Ir (Fm-3m), (5 -1 1) surface, unreconstructed, vicinal to (100)
functional: LDA on rescaled PBEsol geometries
remark: not checked against measurements
workfunction: 5.69 eV

(223)-oriented scandium trialuminide surface, L12 structure, unreconstructed, vicinal to (111), lowest-energy edge termination in PBEsol at midway chemical potentials, whose least coordinated atom is Sc with 7 neighbours, with 0.33 more Sc atoms per period than the crystal and its terraces would have
functional: RPBE on rescaled PBEsol geometries
remark: not checked against measurements
workfunction: 3.92 eV